DFT results

MACE-MPA-0 (machine-learned potential) run on Zn3CdGe2Si2O12 (P1) finished: transverse wave speed c_T in a polycrystalline solid = 4.201 km/s, Debye temperature from elastic wave velocities = 659.4 K
DFT (PBE) run on BaEu3O4 (Pm-3m) finished: transverse wave speed c_T in a polycrystalline solid = 2.605 km/s, Debye temperature from elastic wave velocities = 330.3 K